{"compound": "gaseous Et2O", "system": "name: diethyl ether", "method": "ωB97M-V without VV10//ωB97X-D3(BJ)", "dipole moment [D]": 1.10, "static isotropic electronic polarizability α_iso [Å³]": 8.86}
{"compound": "WF6 adsorbed on bare cubic TaN(100), distorted", "system": "coverage 0.65 per nm², intact", "method": "r2SCAN+rVV10", "remark": "a lower magnetic state wasn't used; the thin slab distorts; the surface is metastable, as it has a lower form; a bond of the surface opens", "surface deformation energy [eV]": 1.99, "adsorbate strain energy (distortion/interaction analysis) [eV]": 6.26, "interaction energy of the deformed adsorbate and surface [eV]": -12.79, "dispersion component of the adsorption energy from the nonlocal correlation functional [eV]": -0.51}